MnGeO4 in Cmmm, temperature: 300, mass of: Mn, mass: 28.1; Boltzmann equation in r²SCAN, with Mn's mass set to 28.1; mean phonon Γ/ω at 300 K (r2SCAN BTE, atomic mass of one species altered): 0.89 %; wave-like tunneling fraction of the lattice thermal conductivity at 300 K from the Boltzmann transport equation in r2SCAN with the mass of one element altered: 0.58 %; Γ_4ph/Γ_total of heat-carrying phonons at 300 K (r2SCAN, BTE, mass of one element changed): 3.6 %; Λ50 at 300 K (phonon BTE, r2SCAN, mass of one element changed): 70.8 nm
TlHfO(AsO4) in Pna2_1, temperature: 300, mass of: Hf, mass: 47.9; Boltzmann equation in r²SCAN, with Hf's mass set to 47.9; mean phonon Γ/ω at 300 K (r2SCAN BTE, atomic mass of one species altered): 5.40 %; wave-like tunneling fraction of the lattice thermal conductivity at 300 K from the Boltzmann transport equation in r2SCAN with the mass of one element altered: 66.84 %; Γ_4ph/Γ_total of heat-carrying phonons at 300 K (r2SCAN, BTE, mass of one element changed): 17.2 %; Λ50 at 300 K (phonon BTE, r2SCAN, mass of one element changed): 0.9 nm